Computed values

When Zr2HCl4 [Pm] is calculated with optB86b-vdW, the mass per unit volume is 4.07 g cm⁻³, the formation energy with respect to competing phases is 72 meV/atom and the Fermi-level density of states is 0.29 per eV per atom.
When TiCrRu2As2 [R3m] is calculated with r2SCAN, the average volume per atom is 16.0 Å³ per atom.
When SrZrN2 [R-3m] is calculated with r2SCAN, the ε_inf is 9.11.
We ran rev-vdW-DF2 on LiSr3Bi4I2 [I4/mmm] and found that its magnetic moment per atom is 0.00 Bohr magnetons per atom.
When Ca3Ag3AuP2 [P-62m] is calculated with r2SCAN, the calculated E_gap is 0.00 eV.
We ran HSE06 on KAcPo2 [I41/amd] and found that its calculated E_gap is 2.05 eV.
We ran a calculation of effective masses (r2SCAN on HSE06's structure, without spin-orbit coupling) on Sr2SeS [R-3m] and found that its hole effective mass in the lightest direction is 0.84 m₀, its mh* along the heaviest direction is 1.06 m₀, its energy separation between the highest and second-highest valence bands at the VBM k-point is 0.00 eV, its minimum vertical separation between the two lowest conduction bands near the CBM (r2SCAN) is 2.53 eV, its minimum splitting between the top two valence bands near the VBM is 0.00 eV and its energy separation between the CBM and the opposite-spin conduction band edge is 0.00 eV.
When Al2O2Se [Cmc21] is calculated with HSE06, the calculated min. direct gap is 3.06 eV.
We ran PBEsol on YbAuHg [P-62m] and found that its direction-averaged CLTE (PBEsol, full QHA, T = 300 K) is 19.3 ppm/K and its PBEsol percentage of the other modes' thermal expansion cancelled at room temperature by phonons that stiffen on expansion is 4 %.
We ran r2SCAN on Fe3AlH [Pm-3m] and found that its spin polarization of the current (negative for minority spin) is 44 %.
When Sr2ZnAs2 [Pmmn] is calculated with r2SCAN, of the electrons alone, at long wavelengths, the birefringence δ is 0.370 and the index of refraction is 3.020.
We ran G0W0 with spin-orbit coupling on Cs2SiTe4 [C2/m] and found that its calculated E_gap is 2.55 eV.